DFT results

amorphous Ta2O5 with 4.7 OH groups/nm², surface Ta atom (bonded to 5 O, and to Cl of the adsorbate; 1.9 Å below the adsorbate-free surface's top heavy atom) beside reacted SiH2Cl2 (split into ClH2Si (on O) and Cl (on Ta)), coverage 0.79 × 10¹⁴ cm⁻² | PBEsol ΔSCF on r2SCAN+rVV10 geometries (remark: its lab check passed, but had no case like this; one small patch, and a learned potential made the glass; the surface is metastable, as it has a lower form; its calibration, in a metal, may not carry over; other products may be lower; less sure for a transition metal in a compound) | core-level Ta 4f7/2 binding energy (from the vacuum level of the adsorbate-free surface, calibrated to one measured line): 30.32 eV
adsorbate-free Ta(110), surface Ta atom (bonded to 10 Ta, and to Cl of the adsorbate; 0.1 Å above the adsorbate-free surface's top heavy atom; one of 4 alike) beside reacted BCl3 (split into BCl (on Ta) and 2 × Cl (on Ta)), coverage 0.81 × 10¹⁴ cm⁻² | r2SCAN ΔSCF on r2SCAN+rVV10 geometries (remark: its lab check passed, but had no case like this; other products may be lower) | core-level Ta 4f7/2 binding energy (from the Fermi level, calibrated to one measured line): 22.06 eV | core-level Ta 4f7/2 binding-energy shift (relative to the substrate's own line): 0.50 eV | initial-state part of the Ta 4f7/2 shift (relative to the substrate's own line): 0.60 eV | final-state (screening) part of the Ta 4f7/2 shift (relative to the substrate's own line): -0.10 eV
monoclinic ZrO2(-111) hydroxylated to 4.5 bridged OH groups/nm², Ta atom (in C10H31N5Ta; bonded to 5 N, and to O of the surface) of reacted Ta(NMe2)5 (turned into C10H31N5Ta (with H from the slab, on O)), coverage 0.75 × 10¹⁴ cm⁻² | r2SCAN ΔSCF on r2SCAN+rVV10 geometries (remark: its lab check passed, but had no case like this; its calibration, in a metal, may not carry over; other products may be lower; less sure for a transition metal in a compound) | core-level Ta 4f7/2 binding energy (from the vacuum level of the adsorbate-free surface, calibrated to one measured line): 29.51 eV
TaN(100) (cubic, clean, distorted), surface Ta atom (bonded to 5 N, and to 2 C of the adsorbate; 0.1 Å below the adsorbate-free surface's top heavy atom; one of 2 alike) beside intact adsorbed dicobalt hexacarbonyl tert-butylacetylene, coverage 0.65 × 10¹⁴ cm⁻² | RPBE ΔSCF on r2SCAN+rVV10 geometries (remark: its lab check passed, but had no case like this; the thin slab distorts; the surface is metastable, as it has a lower form; a lower magnetic state wasn't used; partly dissociated, with a bond stretched by over 18%; the slab is probably too thin, so it may be 0.4 eV off; its calibration, in a metal, may not carry over) | core-level Ta 4f7/2 binding energy (from the Fermi level, calibrated to one measured line): 23.79 eV